formula	space group	system	functional	result
hafnium(IV) oxide	P42/nmc	Fe substitutional on Hf (Fe_Hf), doped with 12.5% iron	r2SCAN meta-GGA	total spin moment ms of the cell 4 μB; maximum local spin moment 3.333 μB
Cu4BiP10	R3m	-	r2SCAN meta-GGA	lattice parameter along the a axis 7.333 Å; lattice parameter c 17.76 Å